Task: estimate the r2SCAN on HSE06 geometries result for antisite oxygen on the nitrogen sublattice in sinoite (Si$_{2}$N$_{2}$O) (charge -2, spin 1/2, about C1 symmetry, nucleus: Si with 1 O at 1.64 Å and 3 N at 1.71 to 1.73 Å, 3.17 Å from the atom with the most spin) (remark: this charge is never the stable one).
Answer: net spin on the atom (in its Voronoi cell) 0.015 electrons